DFT results

ωB97M-V without VV10//ωB97X-D3(BJ) predicts that gaseous HCOCl (name: formyl chloride) has a net dipole moment of 1.88 D.

RPBE//rev-vdW-DF2 gives CH₃OH* on Ir(211) (remark: the same calculation in rev-vdW-DF2 missed its lab check) an adsorption energy E_ads (negative = bound) of -0.27 eV and a ΔEf (vs. CH₄(g), H₂O(g), H₂(g)) of 1.02 eV.

B2GP-PLYP-D3(BJ)//ωB97X-D3(BJ) predicts that the gas-phase dissociative electron attachment e⁻ + TaF5(PH3) → TaF5⁻ + PH3 (remark: not checked against measurements) has a 0 K thermochemical limit for the reaction of -0.42 eV.

ωB97M(2)//PBE0-D3(BJ) predicts that the gas-phase reaction Ru(CO)4(thf) → Ru(CO)4 + THF (thf: tetrahydrofuran) (remark: this method missed its lab check) has a bond dissociation enthalpy at 298 K of 68.6 kJ/mol.